When the (0001) surface of alpha-quartz BeF2 (space group P3121) (8.7 Å film) is calculated with r2SCAN+rVV10, the electron affinity is 2.23 eV.

We ran PBE+D3(BJ) on a sheet of VSnSSe3 (space group Cm) (2 layers) and found that its N(E) within ~0.2 eV of E_F is 0.471 states/eV per atom, its spin polarization near E_F is 52.10 % and its maximum local spin moment is 0.937 μ_B.

When chalcopyrite As2CdSn is calculated with GGA-PBE, the volume is 29.4 Å^3/atom.

We ran MACE-MPA-0 (machine-learned potential) on a neutral O vacancy (VO) (4-fold site) in ordered Sn0.5Si0.5O2 (space group #113) (relative to the pure elements, supercell of 24 atoms) and found that its defect formation energy is 4.16 eV.

When a neutral Si vacancy (VSi) (site 4 of 4) in CGeSi4 (space group #44) (supercell of 30 atoms) is calculated with LDA (remark: doubtful: the result may have an error that comes from the set-up or the analysis), the mean radial displacement of the defect's first coordination shell (positive outward) is 0.437 angstrom.

When Mo3Se3Tl(0001) surface (space group #176) (d_slab = 6.7 Å) is calculated with WC, the work function is 4.31 eV.

When Al4TaTi(100) surface (space group #10) (d_slab = 12.1 Å) is calculated with LDA, the N(E) within ~0.2 eV of E_F is 0.467 states/eV per atom.

We ran revPBE on AlAuLaMg(110) surface (space group #216) (d_slab = 7.6 Å) and found that its work function is 3.06 eV.

We ran WC on a neutral Sb vacancy (VSb) (next to 4 In) in ordered In0.6Ga0.4As0.6Sb0.4 (space group #8) (supercell of 30 atoms) (remark: doubtful: the moment doesn't fit the electron count, so bands are partly filled on this k-mesh) and found that its net spin magnetic moment per cell is 0.567 μ_B and its maximum local spin moment is 0.036 μ_B.

We ran PET-OMAD-S (machine-learned potential) on a neutral Te vacancy (VTe) (next to 1 Cd and 3 Zn) in Cd2SeTe2Zn (space group #156) (relative to the pure elements, supercell of 24 atoms) and found that its defect formation energy is 2.81 eV.

When orthorhombic N5Ta3(001) surface (d_slab = 10.3 Å) is calculated with PBE0@PBE, the computed minimum direct band gap is 3.216 eV.

We ran GGA-PBEsol on N2TaV(11-20) surface (space group #187) (d_slab = 8.5 Å) and found that its work function is 4.18 eV.

We ran PET-OMat-S (machine-learned potential) on ordered ZrSi1.5Ge0.5(100) surface (space group #5) (d_slab = 9.0 Å) and found that its specific surface energy is 1.50 J/m².

We ran SCAN on ordered Ga0.4Al0.6Sb(100) surface (space group #44) (d_slab = 4.4 Å) and found that its electron affinity is 3.77 eV.

When M'-DyO4Ta is calculated with MACE-MPA-0 (machine-learned potential) (remark: not the ground state), the Hill-averaged shear modulus G_H is 63.35 GPa, the aggregate Young's modulus Y (VRH) is 164.9 GPa, the VRH Poisson's ratio is 0.302, the aggregate compressional wave velocity V_P is 4.992 km s⁻¹, the v_t (polycrystal) is 2.661 km s⁻¹ and the Debye characteristic temperature from elastic data is 380.3 K. When DyO4Ta (phase not stated) is measured, the Young's modulus is 135.45 GPa.

When an isolated sheet of ordered Sn0.25Ge0.75S0.375Se0.625 (space group #6) (1 layer thick) is calculated with HSE06@PBE, the ionization potential is 4.92 eV.

When GaInO4Zn (space group #160) is calculated with MACE-MPA-0 (machine-learned potential), the volume is 12.2 Å^3/atom.

When FeI2 (space group #164) is calculated with GGA-PBE (remark: not the ground state), the total magnetic moment per atom is 1.33 μB/atom.

When a neutral As vacancy (VAs) (site 6 of 7) in Al6As7Ga (space group #8) (supercell of 42 atoms) is calculated with PBE+D4 (remark: doubtful), the net spin magnetic moment per cell is 1 μ_B.

When ordered CoGe0.25Si0.75 (space group #38) is calculated with GGA-PBEsol, the volume is 11.3 Å^3/atom.

We ran PBE+D3(BJ) on an isolated sheet of BiS3Sb (space group #8) (2 layers thick) and found that its cleaving energy is 0.35 J/m².

When ordered Ba0.5Sr0.5Rh2Ge2(010) surface (space group #12) (d_slab = 6.3 Å) is calculated with GGA-PBEsol, the average nearest-neighbor distance is 2.572 angstrom, the vertical distance between the film's topmost and bottommost nuclei is 4.887 angstrom and the min. internuclear distance is 2.351 angstrom.

When Al5Cu3Ru2(110) surface (space group #12) (d_slab = 11.9 Å) is calculated with GGA-PBEsol, the work function is 4.56 eV.

We ran GGA-PBEsol on ordered Hf0.5Ti0.5O2 (space group #12) and found that its volume is 12.6 Å^3/atom.

When Rh2Ru5(100) surface (space group #12) (d_slab = 8.8 Å) is calculated with r2SCAN+SOC (remark: doubtful: it includes the strain energy of another functional's geometry), the specific surface energy is 2.85 J/m².

When As replacing Si (AsSi) (site 7 of 7) in ordered Sn0.3Si0.7 (space group #160) (As doping level: 4.76%) is calculated with GGA-PBEsol, the unit-cell edge length a is 4.096 angstrom, the cell parameter along the c axis is 49.72 angstrom, the average distance from the dopant site to its 4 nearest neighbors is 2.515 angstrom and the change in cell volume per atom is 0.292 %.

When the (100) surface of HgMg4Te5 (space group I-4) (15.3 Å film) is calculated with r²SCAN, the ionization potential is 5.81 eV.

When a neutral Sn vacancy (VSn) (site 2 of 2) in ordered Sn0.75Ge0.25O2 (space group #12) (supercell of 36 atoms) is calculated with PBE+D3(BJ), the net spin magnetic moment per cell is 3.96 μ_B and the maximum local spin moment is 0.475 μ_B.

When AlGaInP3(11-20) surface (space group #156) (d_slab = 7.9 Å) is calculated with GGA-PBEsol, the ionization potential is 5.47 eV.

When the (110) surface of Ni2GeSi (space group Pmm2) (6.8 Å film) is calculated with GGA-PBEsol, the average nearest-neighbor distance is 2.331 angstrom, the vertical distance between the film's topmost and bottommost nuclei is 4.748 angstrom and the min. internuclear distance is 2.279 angstrom.

We ran GGA-PBE on hcp Co (space group #194) and found that its unit-cell edge length a is 2.497 angstrom, its cell parameter along the c axis is 4.035 angstrom, its ρ is 8.986 g cm⁻³, its average nearest-neighbor distance is 2.479 angstrom and its min. internuclear distance is 2.479 angstrom. When it is measured, a = 2.507, c = 4.069 Å (α, hP2, 298 K) and the density is 8.9 g/cm³ (α, hcp, 293 K).

When a neutral W vacancy (VW) in tungstenite (S2W) (space group #194) (24-atom supercell, W-rich conditions) is calculated with PET-OMAD-S+D3(BJ) (machine-learned potential), the defect formation energy is 6.25 eV.